Calculated properties

[r2SCAN] amorphous In-Ga-O with In:Ga = 3:1, O atom (bonded to 2 In and 2 Ga; 3.09 Å from the defect) at an O vacancy holding one H (charge +1; as H on metal; the missing O was bonded to 3 In and 1 Ga; nearest metals Ga at 1.7 Å, In at 2.2 Å, In at 2.5 Å, Ga at 3.3 Å and In at 3.4 Å) (remark: such values missed their lab check; a learned potential made the glass; the sign means little, as η is near 1): quadrupole coupling C_Q of ¹⁷O = -2.84 MHz, field-gradient asymmetry η = 0.97
[r2SCAN] InGaZnO4 (amorphous, low density, 5.53 g/cm³), O atom (bonded to 1 In, 2 Ga and 1 Zn; 3.83 Å from the defect) at interstitial H (charge +1; as a hydroxyl; nearest metals In at 2.6 Å, In at 2.6 Å, Zn at 2.8 Å, Ga at 3.0 Å and Ga at 3.0 Å) (remark: such values missed their lab check; a learned potential made the glass): quadrupole coupling C_Q of ¹⁷O = -1.20 MHz, field-gradient asymmetry η = 0.41